InGaS2 [P63mc] by PBE+D3(BJ) -> lowest zone-center optical phonon frequency (negative if imaginary) 21.75 cm⁻¹
In2Al2AsSb3 [Pmm2], +1.6% biaxial strain in the (100) plane by PBEsol -> lowest zone-center optical phonon frequency (negative if imaginary) 37.96 cm⁻¹
In4Se3S [No. 8] by PET-OMat-S+D3(BJ) (machine-learned potential) -> lowest zone-center optical phonon frequency (negative if imaginary) 40.15 cm⁻¹
Cu2SSe [No. 187] by PBE -> lowest zone-center optical phonon frequency (negative if imaginary) 82.51 cm⁻¹
SiSn [P63mc], -0.5% biaxial strain in the (0001) plane by TPSS -> lowest zone-center optical phonon frequency (negative if imaginary) 44.56 cm⁻¹
Cd6S2Se3Te [No. 156] by Stillinger-Weber (force field) -> lowest zone-center optical phonon frequency (negative if imaginary) 33.93 cm⁻¹
Co2Si [Fm-3m] by PBEsol -> lowest zone-center optical phonon frequency (negative if imaginary) 243.2 cm⁻¹
NbRu [No. 123], -1% strain applied along the [110] axis by PBE -> lowest zone-center optical phonon frequency (negative if imaginary) 133.2 cm⁻¹
Ge2Sn [No. 164] by r2SCAN -> lowest zone-center optical phonon frequency (negative if imaginary) 45.62 cm⁻¹
SnGeO4 [No. 65], +1% strain applied along the [100] axis by PBE -> lowest zone-center optical phonon frequency (negative if imaginary) 124.3 cm⁻¹
NaCl-type NaH, -2.25% biaxial (001) strain at constant perpendicular cell length by PBEsol -> lowest zone-center optical phonon frequency (negative if imaginary) 503.9 cm⁻¹, ⟨ε_∞⟩ 3.266, isotropically averaged refractive index n(λ → ∞) 1.807, birefringence Δn (n_e − n_o) 0.014 [experiment: unstrained NaH (B1, Fm-3m): refractive index 1.47 (at 589 nm)]
Ti2Nb2VN5 [I4mm] by PET-OMat-S (machine-learned potential) -> lowest zone-center optical phonon frequency (negative if imaginary) 53.05 cm⁻¹
TiO2 [No. 154] by PBE -> lowest zone-center optical phonon frequency (negative if imaginary) 20.17 cm⁻¹, ⟨ε_∞⟩ 3.657, isotropically averaged refractive index n(λ → ∞) 1.912, birefringence Δn (n_e − n_o) 0.036 [experiment: TiO2 (anatase, I41/amd): refractive index 2.54 (at 550 nm, mean over crystal directions); TiO2 (phase not stated): size of the birefringence 0.287 (single crystal); TiO2 (rutile, P42/mnm): electronic permittivity 7.37 (weighted mean over directions)]
GeSi5 [P31m] by GFN1-xTB (tight binding) -> lowest zone-center optical phonon frequency (negative if imaginary) 79.86 cm⁻¹
TiNbAl2 [No. 65] by MACE-MPA-0 (machine-learned potential) -> lowest zone-center optical phonon frequency (negative if imaginary) 118.8 cm⁻¹
IrNiGe [No. 194] by PET-OMat-S (machine-learned potential) -> lowest zone-center optical phonon frequency (negative if imaginary) 30.20 cm⁻¹
ScGaAl2N4 [No. 8] by PBE -> lowest zone-center optical phonon frequency (negative if imaginary) 172.7 cm⁻¹, ⟨ε_∞⟩ 5.567, isotropically averaged refractive index n(λ → ∞) 2.360
hexagonal diamond Si [No. 194] by LDA -> lowest zone-center optical phonon frequency (negative if imaginary) 99.62 cm⁻¹
CdZnSeTe [No. 25], -2.4% biaxial (100) strain at constant perpendicular cell length by SevenNet-l3i5+D3(BJ) (machine-learned potential) -> lowest zone-center optical phonon frequency (negative if imaginary) 28.71 cm⁻¹
ZrSiC2 [No. 156] by PET-OMAD-S (machine-learned potential) -> lowest zone-center optical phonon frequency (negative if imaginary) 27.93 cm⁻¹
fluorite-type MgF2 by PW91 -> lowest zone-center optical phonon frequency (negative if imaginary) 233.0 cm⁻¹
CaFe2PbO6 [No. 123] by PET-OMat-S (machine-learned potential) -> lowest zone-center optical phonon frequency (negative if imaginary) 35.06 cm⁻¹
NiAs-type NiBi [P63/mmc], +1% uniaxial strain along [0001] by PET-OMAD-S (machine-learned potential) -> lowest zone-center optical phonon frequency (negative if imaginary) 95.20 cm⁻¹
VN [No. 194] by PET-OMat-S (machine-learned potential) -> lowest zone-center optical phonon frequency (negative if imaginary) 255.1 cm⁻¹